Calculated properties

At the r2SCAN level, Ru at the Σ3 (112)[1-10] symmetric tilt grain boundary in fcc Ir (substituting for Ir, 2.76 solute atoms per nm²) (remark: the solute's site lies off the boundary plane) shows a shortest Ru-Ir distance of 2.64 Å, a Bader charge of the Ru solute of 0.37 e and an expansion normal to the boundary, relative to the clean one of -0.02 Å.